DFT results

| compound | symmetry | functional | result |
|---|---|---|---|
| C$_{20}$H$_{15}$NO$_3$ | #2 | r2SCAN+rVV10 | effective mass of holes in a direction inclined at 20° to [1−10] 4.9 m0; effective mass of holes in a direction inclined at 4° to [110] 7.2 m0 |
| NaTlNpTe3 | P21/m | r2SCAN+rVV10 | hole eff. mass (3° from a) 0.56 m0; effective mass of holes in the b direction 1.4 m0; hole eff. mass (3° from ab-plane normal) 9.8 m0 |
| Br$_4$GeTl$_2$ | #12 | r2SCAN+rVV10 | hole eff. mass (16° from ab-plane normal) 0.36 m0; effective mass of holes in the b direction 0.51 m0; hole eff. mass (16° from a) 0.86 m0 |
| CsWO2F3 | Imma | r²SCAN | hole effective mass along [100] 1.6 m0; m$_h$* along c 21 m0 |
| skutterudite Ir$_2$Se$_3$Sn$_3$ | - | r²SCAN | hole effective mass in the ab plane 0.15 m0; m$_h$* along c 0.16 m0 |
| F$_2$K$_3$Np$_2$O$_5$ | #139 | r²SCAN | hole effective mass in the ab plane 5.2 m0 |
| C7H14AgF3O3S4Si | P21 | r2SCAN+rVV10 | effective mass of holes in the b direction 1.2 m0; hole effective mass along [100] 50 m0 |
| manganese iron tungsten oxide Mn$_2$FeWO$_6$ | #1 | r2SCAN+U | effective mass of holes at 31° to the b-axis 19 m0; hole eff. mass (37° from a) 38 m0 |